Compound, Space group, Theory, Remark, Heat of formation [eV/atom], measured
In2Sc2Zr, I4/mmm, r2SCAN, -, -0.18, -
Mg2HgZnTe4, Pmm2, PET-OMAD-S (machine-learned potential), -, -0.53, -
ordered InAs0.25Sb0.75, R3m, HSE06, -, -0.24, -
Ca3SiO, Imma, PBEsol+D3(BJ), doubtful: it includes the strain energy of another functional's geometry, -1.72, -
RbHI2, C2/c, r2SCAN+rVV10, -, -1.02, -
TlHSe, P-1, rev-vdW-DF2, -, -0.06, -
K2TeCl4, I4/mmm, WC, -, -1.37, -
CdSiF6, R-3, PBEsol, -, -2.83, -
Ba2CaTaSe6, C2/m, r2SCAN+D3(BJ)-ATM, -, -1.64, -
Cu2SiS3, Imm2, PBEsol, -, -0.49, -
CsScTe2, Ama2, PET-OMAD-S (machine-learned potential), -, -1.11, -
Al3BP3Sb, P3m1, PET-OMAD-S (machine-learned potential), -, -0.10, -
aluminum selenide, I4_1md, LDA, -, -0.83, Al2Se3 (phase not stated): formation enthalpy -135 kcal/mol (298 K)
Cs4Na2PAs, P-6m2, r2SCAN, -, -0.41, -
NbVIr2, P4/mmm, PET-OMat-S (machine-learned potential), -, -0.52, -
Ba2PSbO6, Fm-3m, SevenNet-l3i5+D3(BJ) (machine-learned potential), -, -2.19, -
V7Rh, Im-3m, MACE-MPA-0 (machine-learned potential), -, -0.16, -
MgZn5S2Te4, P3m1, HSE06, -, -0.73, -
PdCu3, I4/mmm, r2SCAN+rVV10, -, -0.09, -
cubic Li3Bi, Fm-3m, r2SCAN, -, -0.65, formation enthalpy -0.6019 eV/atom
AlAsSiSe, P3m1, SCAN+rVV10, -, -0.45, -
Pt4S2Se5Te, P3m1, LDA, doubtful: it includes the strain energy of another functional's geometry, -0.41, -
In5P2N2Sb, Cm, PET-OMat-S (machine-learned potential), -, 0.04, -
VTiSn2C4, P3m1, optPBE-vdW, -, 0.42, -
HfNbAsP, P-6m2, HSE06, doubtful: it includes the strain energy of another functional's geometry, -1.09, -
Ag2GeTeO6, R3, r2SCAN, -, -1.03, -
NaSr2LaSe4, P2/m, LDA, -, -1.90, -
BaLa3Al8, P3m1, TM, -, -0.40, -
BaPbCl4, P4/mmm, LDA, -, -2.06, -
HfSi2GeO8, Cmmm, WC, doubtful: it includes the strain energy of another functional's geometry, -2.57, -
Ag2InGaGeO6, C2, PBEsol, -, -1.27, -
Ni3Ga2Al, P4/mmm, r2SCAN, -, -0.47, -